Calculated properties

[RPBE-D3//r2SCAN+rVV10] AlEt3 adsorbed on α-quartz SiO2(0001) with 9.7 geminal silanols per nm², non-dissociative adsorption, θ = 0.70 nm⁻² (remark: the same calculation in r2SCAN+rVV10 missed its lab check; counts from the monomer, though the vapour can be largely dimers): adsorption energy, defined as E(adsorbate/surface) − E(surface) − E(free adsorbate) = -0.91 eV
[RPBE//rev-vdW-DF2] MoCl₄ adsorbed on the Mo(110) surface precovered with 10.7 × 10^14 Si atoms/cm², 1.12 nm² of surface per periodic cell (remark: the same calculation in rev-vdW-DF2 missed its lab check on clean surfaces): energy of adsorption (negative = exothermic) = -0.78 eV
[rev-vdW-DF2] AlF₃ on the mixed aluminum/iridium-terminated IrAl (110) surface (remark: this method missed its lab check): energy of adsorption (negative = exothermic) = -2.20 eV, formation energy (reference species: Al(s), HF(g), H₂(g)) = -5.92 eV
[r2SCAN+rVV10//rev-vdW-DF2] Al(CH3)3 adsorbed on Ru(0001) precovered with 5.9 CH3 per nm², 1.02 nm² cell (remark: the same calculation in rev-vdW-DF2 missed its lab check on clean surfaces; the layer rearranges into a higher form than its reference, and a lower one may exist): energy of adsorption (negative = exothermic) = -1.43 eV
[r2SCAN+rVV10//rev-vdW-DF2] CH₃ on the mixed nitrogen/titanium-terminated TiN (100) surface (remark: the same calculation in rev-vdW-DF2 missed its lab check): energy of adsorption (negative = exothermic) = -1.85 eV, formation energy referenced to gas-phase CH₄ and H₂ = 0.49 eV
[rev-vdW-DF2] CH₃C(CH₂)CH₃ adsorbate on the silicon-terminated (112) face of tetragonal-phase WSi₂ (remark: this method missed its lab check): energy of adsorption (negative = exothermic) = -1.26 eV, formation energy referenced to gas-phase CH₄ and H₂ = 2.04 eV
[rev-vdW-DF2//r2SCAN+rVV10] Ru(EtCp)2 adsorbed on bare bixbyite Y2O3(111), non-dissociative adsorption, θ = 0.52 nm⁻² (remark: not checked against measurements): adsorption energy, defined as E(adsorbate/surface) − E(surface) − E(free adsorbate) = -1.17 eV
[r2SCAN+rVV10//rev-vdW-DF2] Al(EtCp) adsorbed on Al/Co-terminated CoAl(110) (remark: the same calculation in rev-vdW-DF2 missed its lab check; the slab's lower magnetic state isn't used): energy of adsorption (negative = exothermic) = -3.70 eV, formation energy (reference species: Al(s), CH₄(g), H₂(g)) = 5.34 eV
[ωB97M-V//r2SCAN+rVV10] Ta(NtBu)(NEt2)3 adsorbed on bare Si(100), with buckled dimers (p(2×2)), non-dissociative adsorption, θ = 0.42 nm⁻² (remark: the same calculation in r2SCAN+rVV10 missed its lab check; at best metastable, as a reacted form is lower in r2SCAN+rVV10): adsorption energy, defined as E(adsorbate/surface) − E(surface) − E(free adsorbate) = -3.85 eV
[RPBE//rev-vdW-DF2] Rh(acetylacetonate)3 adsorbate on the Rh(211) slab, acac: acetylacetonate (remark: the same calculation in rev-vdW-DF2 missed its lab check): energy of adsorption (negative = exothermic) = 0.02 eV, ΔEf [Rh(s), CH₄(g), H₂O(g), H₂(g) reference] = 19.68 eV
[r2SCAN+rVV10] BuOH adsorbed on hydroxylated anatase TiO2(001), with 4.7 terminal OH per nm², non-dissociative adsorption, θ = 0.78 nm⁻² (remark: not checked against measurements; the real surface's reconstruction is left out): adsorption energy, defined as E(adsorbate/surface) − E(surface) − E(free adsorbate) = -1.02 eV
[RPA@PBEsol//r2SCAN+rVV10] hydroxylated monoclinic HfO₂(1̄11) with 2.3 terminal OH, 2.3 bridging OH and 2.3 H₂O per nm², with Mo(CO)₆ adsorbed, non-dissociative adsorption, θ = 0.76 nm⁻² (remark: not checked against measurements): adsorption energy, defined as E(adsorbate/surface) − E(surface) − E(free adsorbate) = -0.51 eV